compound & space group & case & functional & remark & result \\
\hline
gas-phase ion-pair formation e⁻ + InH2(OiPr) → InH(OiPr)⁺ + H⁻ + e⁻ & - & - & r2SCAN-D4//ωB97X-D3(BJ) & not checked against measurements & thermodynamic threshold energy at 0 K 8.88 eV \\
orthorhombic NiSi (nickel monosilicide) & Pnma & point defect Sn$_{\mathrm{Si}}$ & RPBE + defect scattering theory & not checked against measurements & direction-averaged residual resistivity per atomic percent in the dilute limit 1.72 μΩ cm per at.% \\
OSG (SiCOH) with a Si-CH$_{2}$-Si to Si-O-Si ratio of 1:3 (Si$_{32}$C$_{16}$O$_{48}$H$_{32}$ cell) & - & reaction Si-O + HBr → Si-Br + H-O of one molecule with one Si-O bond, at one 1.63 Å bond picked for a low transition state, with the attacked Si bonded to 3 O and 1 C, and the leaving O to 2 Si at an angle of 130° to the bond, at the transition state & r2SCAN+rVV10 & the glass is a bond-switching model; the attacked bond doesn't fully break & Bader charge on the attacked Si atom 3.04 e; net atomic charge of the leaving O from Bader analysis -1.54 e; Bader charge of the molecule-derived Br -0.66 e; Bader charge on the transferred H atom 0.64 e \\
clean, 2×1-reconstructed (001) face of silicon & - & band of the P-H stretch of PH2 bonded to Si (2 modes per cell) at the reacting site after the step PH3(g) → PH2* + H* (at the two atoms of one dimer (bare Si and bare C)), 2.4 nm² cell & DFT-PBEsol & the product may have lower forms & mean bond distance of the stretching bonds 1.438 angstrom \\